| Compound | Symmetry | Method | Rb–neighbour distance averaged over the 6 closest atoms [Å] | K–neighbour distance averaged over the 6 closest atoms [Å] |
|---|---|---|---|---|
| KRbLaYTe₄ | P2/m | r²SCAN | 3.584 | 3.657 |